First-principles data

As• defect bonded to one each of Al, Ga and In near the Al₂O₃/In₀.₅Ga₀.₅As(001) (As-terminated) interface, 1.1 Å into the In0.5Ga0.5As from interface 1, the upper As-terminated (001) face of In0.5Ga0.5As against Al2O3, total charge 0, reaction: As-H + H′2 → As-H′ + HH′ by RPBE (remark: one path at one site in one model; an end point may not be fully relaxed; the path dips below its end; not checked against measurements) → reaction energy (final less initial state) 0.00 eV
near-interface Ga dangling bond with three N back-bonds at SiO₂ on both polar faces of Al₀.₂₅Ga₀.₇₅N, 0.6 Å into the Al0.25Ga0.75N from interface 1, the metal face, (0001), of Al0.25Ga0.75N against SiO2, total charge 0, reaction: among the atoms of Ga-H + H2O, a step that breaks Ga-H and O-H and forms Ga-O and H-H by HSE06 (remark: one path at one site in one model; not checked against measurements) → reaction energy (final less initial state) 1.09 eV
a regular Hf-O bond near the interface of HfO2 on Ge(001), 1.8 Å into the amorphous HfO2 from interface 1, the upper (001) face of Ge against HfO2, total charge 0, reaction: among the atoms of Hf-O + HF, a step that breaks O-Hf, O-Hf, O-Hf, O-Hf, Hf-O and O-H and forms O-Hf and O-H by HSE06 (remark: one path at one site in one model; not checked against measurements) → reaction energy (final less initial state) -0.60 eV
interfacial Si dangling bond (O₂Si back-bonds) at the Si(110)/SiO₂ interface, 1.4 Å into the amorphous SiO2 from interface 1, total charge 0, reaction: Si-Cl + H2O → Si-OH + HCl by HSE06 (remark: one path at one site in one model; not checked against measurements) → reaction energy (final less initial state) 0.00 eV
silicon dangling bond with one oxygen and two silicon neighbors close to the interface of a HfO₂/SiO₂ bilayer on Si(001) (model 2), 0.5 Å into the Si from interface 1, the upper (001) face of Si against SiO2, total charge -1, reaction: Si-H + H in a bond of the channel → bare Si + H2 by HSE06 (remark: one path at one site in one model; the bonds that change differ from those named; an end point may not be fully relaxed; the reactants have a lower arrangement; the products have a lower arrangement; this method missed its lab check) → reaction energy (final less initial state) 0.21 eV
SiO₂ layer on Si₀.₇₅Ge₀.₂₅(001) strained to match silicon in-plane, Si dangling bond (backed by two Si and one Ge, a centre of the Pb family) near the interface, 0.9 Å into the Si0.75Ge0.25 from interface 1, total charge 0, reaction: Si-H + H2S → Si-SH + H2 by r2SCAN (remark: one path at one site in one model; the reactants have a lower arrangement; the products have a lower arrangement; not checked against measurements) → reaction energy (final less initial state) 0.10 eV
O vacancy near the interface of monoclinic-phase HfO₂(001) on an amorphous SiO₂ layer, 0.5 Å into the monoclinic HfO2 from interface 2, total charge +2, reaction: H in the O vacancy + H on a nearby anion → the vacancy + H2 by HISS (remark: one path at one site in one model; an end point may not be fully relaxed; the path dips below its start; not checked against measurements) → reaction energy (final less initial state) -0.52 eV
unsaturated bond on a Ge atom bonded to three other Ge atoms, close to the interface of GeO₂ on Ge(001), 0.9 Å into the Ge from interface 1, total charge 0, reaction: Ge-H + NH3 → Ge-NH2 + H2 by RPBE (remark: one path at one site in one model; an end point may not be fully relaxed; not checked against measurements) → reaction energy (final less initial state) 0.13 eV
N vacancy near the interface of Si₃N₄ on polar Al₀.₂₅Ga₀.₇₅N surfaces, 5.0 Å into the amorphous Si3N4 from interface 1, the metal face, (0001), of Al0.25Ga0.75N against Si3N4, total charge +1, reaction: among the atoms of the N vacancy + H2, a step that breaks Si-N, Si-N and H-H and forms H-Si, N-Si, Si-H, Si-H and Si-N by r2SCAN (remark: one path at one site in one model; not checked against measurements) → reaction energy (final less initial state) -2.96 eV
V_O defect in the interface region of Si₄O₅N₂ on Si(001), 0.8 Å into the amorphous Si4O5N2 from interface 1, total charge 0, reaction: among the atoms of Si-Si + HF, a step that breaks F-H and forms Si-F and Si-H by r2SCAN+rVV10 (remark: one path at one site in one model; an end point may not be fully relaxed; may include a change elsewhere in the stack; the path dips below its end; the products have a lower arrangement; not checked against measurements) → reaction energy (final less initial state) -2.89 eV
a regular Ga-O bond near the interface of HfO2 on GaN(0001), 0.0 Å into the GaN from interface 1, the Ga face, (0001), of GaN against HfO2, total charge 0, reaction: among the atoms of Ga-O + H2, a step that breaks O-Hf, O-Hf, Hf-O, Hf-O, Hf-H, Hf-O, O-Hf and H-H and forms O-H, O-Hf, Hf-O, O-Hf, Hf-O, Hf-O, Hf-H and Hf-O by RPBE (remark: one path at one site in one model; may include a change elsewhere in the stack; not checked against measurements) → reaction energy (final less initial state) -0.02 eV